First-principles data

[r2SCAN] calcium ferrite-type SrIn₂O₄: depth of the in-gap state of the self-trapped hole = 1.35 eV, self-trapped hole (STH) binding energy = 0.47 eV
[r2SCAN] Ge₃SiO₈ [No. 152]: depth of the in-gap state of the self-trapped hole = 2.08 eV, self-trapped hole (STH) binding energy = 0.80 eV
[r2SCAN] beta-LiAlSiO₄ [No. 181]: depth of the in-gap state of the self-trapped hole = 2.58 eV, self-trapped hole (STH) binding energy = 0.90 eV, energy level above the VBM of a hole self-trapped on O = 2.58 eV
[r2SCAN+rVV10] CNS₂F₅ [No. 2]: depth of the in-gap state of the self-trapped hole = 1.00 eV, self-trapped hole (STH) binding energy = 0.43 eV, hole hopping activation energy E_a = 0.19 eV
[r2SCAN] double perovskite Ba₂CaTeO₆: depth of the in-gap state of the self-trapped hole = 1.78 eV, self-trapped hole (STH) binding energy = 0.47 eV
[r2SCAN] Li₃Zn₂Be₂Al₃S₁₀ [No. 33]: depth of the in-gap state of the self-trapped hole = 1.12 eV, self-trapped hole (STH) binding energy = 0.22 eV
[r2SCAN] Zn3V2O8 [P21/c]: depth of the in-gap state of the self-trapped hole = 1.65 eV, self-trapped hole (STH) binding energy = 0.52 eV
[r2SCAN] Hg₃O(AsO₄) [No. 14]: depth of the in-gap state of the self-trapped hole = 0.87 eV, self-trapped hole (STH) binding energy = 0.38 eV